Calculated properties

Compound	Case	Method	B-C distance to the leaving ligand in the reactant [Å]	Total Wiberg-Mayer bond order to the leaving ligand	Relaxed force constant of the bond that breaks [N/m]	Bader charge on the leaving ligand in the reactant [e]	Electronic dissociation energy to unrelaxed fragments [kJ/mol]
gas-phase reaction BMe2(Me-amd) → BMe(Me-amd) + Me	Me-amd: N,N'-dimethylacetamidinato	PBE0-D3(BJ)	1.599	0.96	330	-0.67	461